Simulation summary

With r2SCAN, we obtain for ordered Al0.5In1.5NP (space group Cm, No. 8) (remark: doubtful: it includes the strain energy of another functional's geometry) an alloy formation enthalpy from the Pmc21 parent compounds In2NP and Al2NP of 43.94 meV atom⁻¹.